formula & symmetry & system & method & result \\
\hline
MgBeTe2 & Pna21 & - & HSE06 & formation energy from the elements -0.7 eV atom⁻¹ \\
Ga$_4$Sb$_2$O$_9$ & Pbam & carriers: electrons & HSE06 with spin-orbit coupling where it matters, at 300 K & electron density-of-states effective mass (HSE06) 0.72 m0 \\
Bi$_3$AsO$_6$(010) & P$\bar{1}$ & against: water & band alignment (HSE06, as a correction to r2SCAN+rVV10) & height of the HSE06 conduction band edge above the water reduction level at pH 7 0.97 eV; OER driving force of photogenerated holes at pH 7 from HSE06 1.18 eV; HSE06 minimum band-edge margin for overall water splitting at neutral pH 0.97 eV \\
Pd$_3$Se$_4$(110) & Fd$\bar{3}$m & - & r²SCAN & specific surface energy 0.6 J m⁻² \\
Ti14W4B4C17 & P-3m1 & - & r²SCAN & crystal density 7.11 g/cm³; energy relative to competing phases 81 meV per atom; atomisation energy per atom 7.21 eV atom⁻¹; Fermi-level density of states 0.33 per eV per atom \\
Ag$_{18}$AuHg$_3$In$_6$ & P6$_3$/m & - & r²SCAN & magnetization M 0.0 μ_B/atom \\
Pt$_5$Cu$_2$Si(201) & Pbam & slab: large & RPBE & H adsorption energy (RPBE) -0.38 eV; S adsorption energy (RPBE) -1.17 eV; ΔE_H* − ΔE_S* (RPBE) 0.79 eV \\
Ni$_2$SbTe & P$\bar{6}$m2 & - & PBEsol & crystal density 8.81 g/cm³; energy relative to competing phases 13 meV per atom; Fermi-level density of states 0.61 per eV per atom \\
Cs$_{12}$HfSiTe$_2$F$_{16}$ & P$\bar{3}$m1 & - & HSE06 & computed energy gap 3.1 eV \\
KAlW2O8 & P-3m1 & - & r²SCAN & computed smallest valence-to-conduction band separation at the same k-point 5.20 eV \\
Nb$_2$CBi$_2$ & P$\bar{3}$m1 & - & r²SCAN & mean atomic volume 21 A^3/atom \\
NiRh$_3$O$_8$ & Fmmm & - & r²SCAN & crystal density 6.83 g/cm³; energy relative to competing phases 32 meV per atom; atomisation energy per atom 4.55 eV atom⁻¹; Fermi-level density of states 0.41 per eV per atom \\